Simulation summary

CAM-B3LYP predicts that O₈ScV₂Y in I4̄m2, no. 119 (remark: doubtful: it includes the strain energy of another functional's geometry) has a ΔH_mix relative to YVO₄ (I41/amd) and ScVO₄ (I41/amd) of 16.80 meV/atom.